First-principles data

[mBJ] rhombohedral ordered Ge0.25Si0.75 (R3m), (0001) biaxial strain ε = +1.5% (a {111} plane of the underlying cubic structure) (remark: doubtful: the k-points may have missed a band edge, or a crossing of bands): calculated largest gap near E_F = 1.264 eV, calculated energy gap between occupied and unoccupied states = 1.264 eV
[PBE0@PBE] orthorhombic MgZnSiO4 (I2_12_12_1), neutral silicon vacancy, 28-atom host supercell: calculated energy gap between occupied and unoccupied states = 2.751 eV, cell spin magnetic moment = 4 μB, largest single-site spin moment (m_max) = 0.462 μB
[PBEsol+D3] orthorhombic Cs2O(0 0 1) (Pnnm), 4.2 Å thick: E_surf = 0.31 J m⁻²
[PBEsol] MoSeTe, ultrathin sheet: calculated energy gap = 1.40 eV
[HSE06] Li2MnN2 (P-3m1): calculated largest gap near E_F = 1.863 eV, calculated energy gap between occupied and unoccupied states = 1.863 eV, largest single-site spin moment (m_max) = 3.145 μB
[LDA] 9R-ZnS(11-20), 7.5 Å thick: E_surf = 0.62 J m⁻²
[MACE-MPA-0 (machine-learned potential)] cubic ordered Ta0.25Nb0.75(1 1 0) (Fm-3m), 4.6 Å thick: E_surf = 2.07 J m⁻²
[PBEsol] orthorhombic InGa3N2As2 (Fmm2): DOS near E_F (about ±0.4 eV) = 0.152 states/eV per atom, excess enthalpy over a mechanical mixture of P-4m2 Ga2NAs and P-4m2 In2NAs = 2.248 meV atom⁻¹
[LDA] Bi3SbSe3Te3, arsenic replacing selenium (next to 3 Bi) in a sheet, 1-in-6 replacement (remark: doubtful: it includes the strain energy of another functional's geometry): substitution energy E_sub = 1.42 eV
[PBEsol] B2 MgAu (Pm-3m), (110) surface, 6.9 Å film: electron work function = 4.15 eV
[r²SCAN] As4S2OSe3, ultrathin sheet (remark: doubtful): ionisation energy = 5.40 eV
[PBE] WC-type ZrS(11-20), 5.2 Å thick: calculated energy gap = 0.00 eV; vs experiment: bulk ZrS (NaCl type, Fm-3m): band gap 0 eV (a metal, no gap)
[LDA] hexagonal WRh3(0001) (P6_3/mmc), 10.8 Å thick: calculated energy gap = 0.00 eV
[AM05] rhombohedral ZnSiSb2 (R3m), germanium replacing silicon, 1-in-13 replacement: DOS near E_F (about ±0.4 eV) = 0.225 states/eV per atom
[WC] tetragonal Cu4TiS4(0 0 1) (I-42m), 10.5 Å thick: CBM depth below vacuum = 4.87 eV
[HSE06] trigonal W2SSeTe2 (P3m1), phosphorus replacing sulfur, 1-in-4 replacement (remark: doubtful): cell spin magnetic moment = 0.500 μB, largest single-site spin moment (m_max) = 0.103 μB
[r²SCAN] TaMoS3Se (P3m1): DOS near E_F (about ±0.4 eV) = 0.324 states/eV per atom
[HSEsol] triclinic In2PO5 (P-1), nitrogen replacing oxygen (site 3 of 5), 1-in-20 replacement: calculated energy gap between occupied and unoccupied states = 1.249 eV, cell spin magnetic moment = 1 μB, largest single-site spin moment (m_max) = 0.072 μB
[PBEsol] rhombohedral HgCdSTe(11-20) (R3m), 4.4 Å thick: CBM depth below vacuum = 3.72 eV
[PET-MAD-S 1.6 (machine-learned potential)] KTl2Bi (Fm-3m): ΔE_f = -0.24 eV/atom
[PET-OMat-S (machine-learned potential)] orthorhombic Mg2Mn2N (Cmmm), cadmium replacing manganese (12-fold site), 1-in-12 replacement: substitution energy E_sub = -1.15 eV
[PBE] orthorhombic TaNbCTe(1 0 0) (Imm2), 8.0 Å thick: E_surf = 0.95 J m⁻²
[PBEsol] orthorhombic W2Co2CSe(1 0 0) (Pmn2_1), 7.6 Å thick: average nearest-neighbor distance ⟨d_NN⟩ = 2.089 Å, film thickness (nucleus to nucleus) = 6.955 Å, minimum interatomic distance = 1.850 Å
[PBE+D3(BJ)] hexagonal Al3B3N3SbP2 (P-62m): ΔE_f = -0.22 eV/atom